Computed values

La6IrGe2 [P-62m] | r2SCAN | formation energy from the elements: -0.70 eV/atom
tetragonal Ta2Nb2Mn [I4/mmm] | r2SCAN | Nb quadrupolar coupling magnitude: 18.2 MHz | highest pure quadrupole resonance frequency of niobium: 3.03 MHz | EFG tensor eigenvalue V_zz for Mn: -3.45 ×10²¹ V/m² | quadrupole asymmetry parameter for manganese: 0.00 | Mn quadrupolar coupling magnitude: 27.5 MHz | highest pure quadrupole resonance frequency of manganese: 8.26 MHz